Within r2SCAN on r2SCAN+rVV10 geometries, an unsupported (101) thin film of I41/amd anatase TiO₂ with a thickness of 6 metal-atom layers ((2×1) surface supercell, unpassivated, 2 Nd_Ti + 1 V_O per 39 Å², dopants in the central layers) (remark: not checked against measurements) is found to have a solution energy (taking up hexagonal Nd2O3 and giving off rutile TiO2) of 0.657 eV per Nd and a vacuum-level step change abs(ΔE_vac(doped) − ΔE_vac(undoped)) of 0.47 eV.

a vacuum-separated HfO₂ (100) slab containing 6 cation planes and constructed from the non-centrosymmetric orthorhombic structure (space group Pca2_1) (polar c axis, 1×2 surface cell (51 Å²), unpassivated, 2 Nd_Hf + 1 V_O per cell, Nd in the subsurface (second) cation layer) was studied in one-shot HSE06 on r2SCAN+rVV10 orbitals and geometries (remark: not checked against measurements; the doped film is only metastable), where its Nd solution energy with hexagonal Nd₂O₃ as source and monoclinic HfO₂ as sink equals 0.580 eV per Nd.

a free-standing (001) slab of monoclinic (P21/c) Hf₀.₅Zr₀.₅O₂ with 6 cation layers (Hf–Zr plane-alternated film, 2×1 periodicity, bare, 2 Nd_Hf and 1 V_O per cell of area 53 Å², dopants in the second cation layer on the lower-vacuum-level side of the undoped film) was studied in one-shot HSE06 on r2SCAN+rVV10 orbitals and geometries (remark: not checked against measurements; the doped film is only metastable; includes a move of the O vacancy to the surface), where its Nd solution energy with hexagonal Nd₂O₃ as source and monoclinic HfO₂ as sink equals 0.440 eV per Nd.

Within r2SCAN+rVV10, a vacuum-separated ZrO₂ (100) slab containing 6 cation planes and constructed from the non-centrosymmetric orthorhombic structure (space group Pca2_1) (Nd-doped in the outermost cation plane, 2 Zr replaced and 1 O removed per 1×2 cell of 51 Å², no adsorbates, polar axis c) (remark: not checked against measurements; the doped film is only metastable) is found to have a Nd solution energy with hexagonal Nd₂O₃ as source and monoclinic ZrO₂ as sink of -0.123 eV per Nd and a doping-induced change in the vacuum level difference (dopant-side surface minus opposite surface) of -1.56 eV.